Calculated properties

the reaction PtF6* + H* → PtF5* + HF* on Pt(111) by RPBE//rev-vdW-DF2 (remark: the path may rise further; only an estimate, as no saddle converged) → activation barrier from the separately adsorbed reactants 0.44 eV
4H-silicon carbide, C-on-Si antisite defect complexed with a P substitutional on Si (C_Si–P_Si), both on k sites of Si, spin moment 1 μB in charge state 0 and 0 μB in charge state -1 by HSE06 (remark: one charge is never the lowest (negative U); such values missed their lab check) → relaxation energy (charge 0, from the geometry of charge -1) 0.80 eV, Huang Rhys factor (charge 0, from the geometry of charge -1) 12, effective phonon energy (charge 0, along the 0/-1 configuration coordinate) 61 meV, relaxation energy (charge -1, from the geometry of charge 0) 0.52 eV, Huang Rhys factor (charge -1, from the geometry of charge 0) 8.0, effective phonon energy (charge -1, along the 0/-1 configuration coordinate) 59 meV
interstitially incorporated O close to where an amorphous HfO2 film meets a single layer of WS2, 0.3 Å into the monolayer WS2 from interface 1, bonded to 3 Hf at charge +1, bonded to 3 Hf at charge -2 by HSE06+D3(BJ) (remark: one site in one model; includes a wider rearrangement of the stack; the defect moves or rebonds away from this site; not converged with the cell's size; its depth differs with its charge; this method missed its lab check) → transition level above valence band of monolayer WS2 (0/-2) 1.34 eV, transition level below conduction band of monolayer WS2 (0/-2) 0.72 eV, transition level above valence band of amorphous HfO2 (0/-2) 2.61 eV, transition level below conduction band of amorphous HfO2 (0/-2) 2.94 eV
tetragonal (P42/nmc) HfO2 with Se on 1.56% of the anion sites, stress-free, Hf32O63Se cell by r2SCAN+rVV10 (remark: the tetragonal cell is distorted, and is tetragonal only on average) → effective coordination number of Hf 6.3, mean bond length of Hf 2.124 Å, effective coordination number of O 3.2, mean bond length of O 2.125 Å, effective coordination number of Se 3.9, mean bond length of Se 2.567 Å
amorphous indium gallium zinc oxide with an atomic ratio of In:Ga:Zn = 2:3:1, O atom (bonded to 1 In and 2 Zn; 3.17 Å from the defect) at an O vacancy (charge 0; the missing O was bonded to 2 In and 2 Ga; nearest metals Ga at 1.7 Å, In at 1.9 Å, Ga at 2.6 Å, In at 2.7 Å and Ga at 3.6 Å) by r2SCAN (remark: not checked against measurements; a learned potential made the glass; with the core hole its sign may differ) → initial-state O 1s binding-energy shift (relative to its element's mean in the defect-free film) -0.58 eV, initial-state O 1s binding-energy shift (relative to the same atom without the defect) 0.23 eV
Al(CH3)2Cl* → Al(CH3)Cl* + CH3* on Al-terminated RuAl(100) with 11.2 CO nm⁻² preadsorbed, slab cell with a surface area of 1.07 nm² by harmonic transition-state theory on optB88-vdW//rev-vdW-DF2 (remark: the same calculation in rev-vdW-DF2 missed its lab check on clean surfaces' barriers; the layer rearranges into a higher form than its reference, and a lower one may exist; the barrier may be far too high, as the top wasn't joined to the reactant; no saddle, as the path falls straight to the products; may be too fast, as any rise to the separated fragments isn't counted) → log10 of the forward rate constant in s⁻¹ (200 °C) -32.1, log10 of the forward rate constant in s⁻¹ (300 °C) -24.9, log10 of the forward rate constant in s⁻¹ (400 °C) -19.8, log10 of the reaction probability per collision from the gas (300 °C, if the layer doesn't block it) -38.0
atomic I adsorbed on Si-terminated tetragonal MoSi2(112) precovered with 3.6 (Cp) per nm², slab cell with a surface area of 1.65 nm² by rev-vdW-DF2 (remark: the search may have missed a lower arrangement of the layer) → shortest bond from adsorbate I to surface Si 2.58 Å
Zn2SnO4 (P4122) with Mo on 25% of the Sn sites (3.1×10²¹ cm⁻³), periodic array of neutral dopants, at the undoped r2SCAN lattice, site symmetry 2 by r2SCAN (remark: not checked against measurements) → mean nearest-neighbor distance of Mo 2.053 Å, shortest nearest-neighbor distance of Mo 1.973 Å, longest nearest-neighbor distance of Mo 2.099 Å, displacement of Mo from the lattice site 0.01 Å, magnetic moment per dopant 2 μB, mean nearest-neighbor distance of the replaced atom in the undoped host 2.076 Å
Ge4Se3S (P-1, triclinic), Sb substitutional on S (Sb_S), ordered alloy by DD-RSH-CAM (remark: a further charge may be stable; this method missed its lab check) → highest stable charge 0.00 e, lowest stable charge -1 e
amorphous indium gallium zinc oxide with an atomic ratio of In:Ga:Zn = 3:1:1, In atom (bonded to 5 O at 2.02 to 2.31 Å), quenched structure 7, no defects by r2SCAN (remark: such values missed their lab check, which had only other elements; a learned potential made the glass) → quadrupole coupling C_Q of ¹¹⁵In 251 MHz, field-gradient asymmetry η 0.68
monoclinic HfO2 (P21/c), Y on Hf's site next to interstitial Li, charge -1, spin 1/2, about C1 symmetry, nucleus: Y with 7 O at 2.16 to 2.33 Å, part of the defect, 3.51 Å from the atom with the most spin by PBEsol on HSE06 geometries (remark: hardly checked against measurements for such a metal; this charge is never the stable one; the isotropic part lacks core polarization) → isotropic ⁸⁹Y hyperfine coupling a -0.16 MHz, axial ⁸⁹Y hyperfine coupling b (A∥ = a + 2b) -0.09 MHz
zinc-blende ZnS (F-43m), P on S's site, net spin 1 μB at charge +2 and 0 μB at charge +1 by HSE06 (remark: one charge is never the lowest (negative U); such barriers missed their lab check, and real ones can be far lower) → classical capture barrier from the configuration-coordinate curves (hole capture at charge +1) 0.14 eV
amorphous indium-gallium oxide (1:5 In:Ga), O atom (neighbours Ga at 1.90 Å (which has 4 O), Ga at 1.93 Å (4 O), Ga at 1.97 Å (4 O); 1.5 Å from the defect) at an O vacancy (charge +2; the missing O was bonded to 3 Ga; nearest metals Ga at 1.4 Å, Ga at 2.2 Å, Ga at 2.4 Å, Ga at 3.4 Å and Ga at 3.5 Å) by LAK ΔSCF on r2SCAN geometries (remark: not checked against measurements; a learned potential made the glass; the structure isn't a minimum in HSE06; includes a lasting rearrangement of the glass; without the cell's charged background, about 0.2 eV higher per unit of positive charge) → core-level O 1s binding-energy shift (relative to its element's mean in the defect-free film) 0.83 eV
amorphous indium-zinc oxide (1:2 In:Zn), O atom (bonded to 2 In and 2 Zn; 2.53 Å from the defect) at an O vacancy holding one H (charge +1; as H on metal; the missing O was bonded to 2 In and 2 Zn; nearest metals Zn at 2.0 Å, In at 2.1 Å, Zn at 2.1 Å, In at 2.5 Å and Zn at 2.9 Å) by r2SCAN (remark: such values missed their lab check; a learned potential made the glass) → quadrupole coupling C_Q of ¹⁷O -3.44 MHz, field-gradient asymmetry η 0.05
amorphous indium-zinc oxide (1:1 In:Zn), Zn atom (bonded to 4 O; 3.25 Å from the defect) at interstitial H (charge +1; as a hydroxyl; nearest metals In at 2.6 Å, In at 2.7 Å, In at 2.8 Å, Zn at 3.0 Å and In at 3.1 Å) by HSE06 on r2SCAN geometries (remark: such values missed their lab check; a learned potential made the glass; the sign means little, as η is near 1) → quadrupole coupling C_Q of ⁶⁷Zn -28.3 MHz
rutile TiO2 supercell (16 formula units) with 1 Sc and 1 Sb substituting for Ti atoms, lowest-energy configuration found, zero stress, Fmm2, ideal rutile axes a ≤ b, single domain at 0 K, clamped strain by r2SCAN+rVV10 with PBEsol's Born charges and ε∞ (remark: this method missed its lab check; a very soft mode makes the permittivity uncertain along one axis; functionals disagree over twofold along one direction; functionals disagree on whether it's polar; the cell is polar, so this may be a frozen ferroelectric's response; its symmetry isn't settled; undoped rutile TiO2 comes out much too soft) → lower bound on the mean static permittivity 810, lower bound on the static permittivity along a 920, lower bound on the static permittivity along b 920, static permittivity along c 740
reaction AlI3* → AlI2* + I* on Al/Ir-terminated IrAl(110) precovered with 4.9 I per nm², slab cell with a surface area of 1.02 nm² by harmonic transition-state theory on optB88-vdW//rev-vdW-DF2 (remark: the same calculation in rev-vdW-DF2 missed its lab check on clean surfaces' barriers; may be too fast, as any rise to the separated fragments isn't counted) → log10 of the forward rate constant in s⁻¹ (200 °C) 7.5, log10 of the forward rate constant in s⁻¹ (300 °C) 8.4, log10 of the forward rate constant in s⁻¹ (400 °C) 9.0
ditantalum nitride (P-31m, trigonal), vacancy-assisted Ga migration, occupying the Ta lattice site, associated with a missing Ta atom by r2SCAN (remark: not checked against measurements) → solute-vacancy binding energy (positive if they attract) 0.70 eV
bare Cu(110) slab, Si atom (in SiH3; bonded to 3 H, and to 5 Cu of the surface) of the adsorbed product of the step SiH4 → SiH3* + H*, at a coverage of 0.93/nm² by r2SCAN ΔSCF on r2SCAN+rVV10 geometries (remark: not checked against measurements; the product may have lower forms) → core-level Si 2p3/2 binding-energy shift (relative to Si bonded to 4 H in gaseous SiH4, after adding the adsorbate-free surface's work function) -2.59 eV, initial-state part of the Si 2p3/2 shift (relative to Si bonded to 4 H in gaseous SiH4, after adding the adsorbate-free surface's work function) 1.12 eV, final-state (screening) part of the Si 2p3/2 shift (relative to Si bonded to 4 H in gaseous SiH4, after adding the adsorbate-free surface's work function) -3.71 eV
gas-phase dissociation W(CO)5(PMe3)⁺ → W(CO)5 + PMe3⁺ by ωB97M-V//ωB97X-D3(BJ) (remark: not checked against measurements; far from the other functionals) → dissociation energy at 0 K 2.89 eV
(101) surface of α-cristobalite SiO2 with 4.9 Q³ silanols per nm², reaction O-H* + SiMe2Cl2 → O-SiMe2Cl* + HCl (first ligand exchange), A_cell = 1.63 nm² by HSE06-D3(BJ)//r2SCAN+rVV10 (remark: not checked against measurements) → adsorption energy before reaction (negative if bound) -0.64 eV, reaction energy (from the separated reactants to the separated products) -0.43 eV, reaction energy (from the separated reactants to the separated products, at the best site found) -0.60 eV, reaction energy (from the separated reactants to the adsorbed products, before desorption) -0.67 eV, desorption energy of the gaseous product 0.24 eV
adlayer of MeCp on Al-terminated D023-ZrAl3(110), slab cell with a surface area of 1.47 nm² by r2SCAN+rVV10//rev-vdW-DF2 (remark: not checked against measurements) → mean formation energy per adsorbate (0.7 per nm², against CH4(g) and H2(g)) 6.08 eV, mean formation energy per adsorbate (1.4 per nm², against CH4(g) and H2(g)) 6.10 eV, mean formation energy per adsorbate (2.0 per nm², against CH4(g) and H2(g)) 6.11 eV, mean formation energy per adsorbate (2.7 per nm², against CH4(g) and H2(g)) 6.25 eV, mean formation energy per adsorbate (4.1 per nm², against CH4(g) and H2(g)) 6.61 eV, mean formation energy per adsorbate (4.8 per nm², against CH4(g) and H2(g)) 7.01 eV
indium gallium zinc oxide (R3m, rhombohedral), Hf substitutional on In (Hf_In), ordered approximant, net defect charge +1 e, 1×10²⁶ defects/m³, e-ph scattering omitted by r2SCAN + T-matrix and Boltzmann transport (remark: this method missed its lab check on dopants that give free carriers; the defect's scattering is probably a little low; the real, disordered material conducts heat much less well) → mean phonon-defect scattering rate from the force-constant change alone (0.5 THz) 0.0038 ns⁻¹, mean phonon-defect scattering rate from the force-constant change alone (1 THz) 0.061 ns⁻¹, mean phonon-defect scattering rate from the force-constant change alone (1.5 THz) 12 ns⁻¹, mean phonon-defect scattering rate from the force-constant change alone (2 THz) 1.1 ns⁻¹, mean phonon-defect scattering rate from the force-constant change alone (3 THz) 32 ns⁻¹
amorphous In-Ga-Zn oxide (In:Ga:Zn = 1:4:1), O atom (bonded to 1 In, 1 Ga and 1 Zn at 1.83 to 2.06 Å), defect-free, quenched sample 3 by HSE06 on r2SCAN geometries (remark: such values missed their lab check; a learned potential made the glass) → quadrupole coupling C_Q of ¹⁷O 5.64 MHz
W(001)/orthorhombic Hf0.5Zr0.5O2/W(001) stack, O atom (bonded to 1 Hf at 1.98 Å and 1 Zr at 1.99 Å with an angle of 153°; 2.8 Å from the defect's centre; 4.2 Å into the orthorhombic Hf0.5Zr0.5O2 from the electrode's outer plane that the polarization points away from) at N on O's site (1.8 Å into the orthorhombic Hf0.5Zr0.5O2 from the electrode's outer plane that the polarization points away from) in a stack by PBEsol ΔSCF on r2SCAN geometries (remark: atoms' shifts narrowly missed their lab check; one small model of the interface; the oxide's binding energies are probably too high) → core-level O 1s binding energy (from the Fermi level, calibrated to one measured line) 530.28 eV
bilayer of H-MoSeTe (Se-Mo-Te from the bottom) on H-MoSeTe (Te-Mo-Se from the bottom) in AbA AbA stacking, stacking order: bottom → top, anions: uppercase by LDA (remark: not checked against measurements) → energy relative to AbA BcB stacking 92.11 meV per unit cell, interlayer spacing between the facing atomic planes 3.755 Å
Si(100)-(2×1), with one H on each dimer atom, band of the antisymmetric deformation of CH3 bonded to O (4 modes per cell) at the reacting site after the step Si-H* + SiPh(OMe)3 → Si-SiPh(OMe)2* + MeOH, 1.2 nm² cell by PBEsol (remark: the product may have lower forms) → harmonic wavenumber (intensity-weighted mean) 1415 cm-1
gaseous Mg(OH)(acac), name: (acetylacetonato)(hydroxo)magnesium by binary-encounter-Bethe (BEB) theory on G0W0 levels//ωB97X-D3(BJ) (remark: this method missed its lab check) → peak total electron-impact ionization cross section 19.9 Å²
C (Fd-3m), O on C's site next to Sn on C's site, charge +1, spin 1/2, about Cs symmetry, nucleus: Sn with 1 O at 1.88 Å and 5 C at 1.88 to 2.58 Å, part of the defect, 2.61 Å from the atom with the most spin by DD-PBE0 on HSE06 geometries (remark: the isotropic part lacks core polarization) → isotropic ¹¹⁹Sn hyperfine coupling a 113 MHz, axial ¹¹⁹Sn hyperfine coupling b (A∥ = a + 2b) -15.1 MHz
amorphous gallium-zinc oxide (1:1 Ga:Zn), O atom (bonded to 2 Ga and 1 Zn; 2.49 Å from the defect) at an O vacancy holding one H (charge -1; as H on metal; the missing O was bonded to 2 Ga and 1 Zn; nearest metals Zn at 1.7 Å, Ga at 1.9 Å, Zn at 2.5 Å, Zn at 3.0 Å and Ga at 3.1 Å) by r2SCAN (remark: not checked against measurements; a learned potential made the glass; metals trap two of the electrons; includes a lasting rearrangement of the glass; without the cell's charged background, about 0.2 eV higher per unit of positive charge; with the core hole its sign may differ) → initial-state O 1s binding-energy shift (relative to its element's mean in the defect-free film) -0.13 eV, initial-state O 1s binding-energy shift (relative to the same atom without the defect) -0.30 eV
acid hydrolysis of the Si–N bond in the silicon nitride cluster model SiF3-N(SiH3)2 by H3O⁺ in aqueous solution, extra explicit waters: 2, etchant: 1 M, mechanism: associative by ωB97M-V/SMD//B3LYP-D4 (remark: this method missed its lab check; ωB97M-V's Si-N barriers are far below those from measured etch rates) → Gibbs energy barrier at 25 °C (largest rise from the reactants or any minimum reached first) 74.1 kJ/mol, log10 of the Eyring rate per bond in s⁻¹ (25 °C, 1 mol/L of etchant) -0.2, log10 of the second-order Eyring rate constant per bond in L mol⁻¹ s⁻¹ (25 °C, dilute limit) -0.2
reaction Zr(CH3O)(MeCp)2(CH3)* → Zr(cyclo[C(CH2)CHCHCHCH])(CH3O)(MeCp)(CH3)* + H* on Si-terminated ZrSi2(021) (axes c < a < b) by harmonic transition-state theory on rev-vdW-DF2 (remark: this method missed its lab check on barriers) → log10 of the forward rate constant in s⁻¹ (200 °C) -0.7, log10 of the forward rate constant in s⁻¹ (300 °C) 1.7, log10 of the forward rate constant in s⁻¹ (400 °C) 3.3, log10 of the backward rate constant in s⁻¹ (300 °C, per site at unit coverages) -0.1, log10 of the reaction probability per collision from the gas (300 °C) -6.0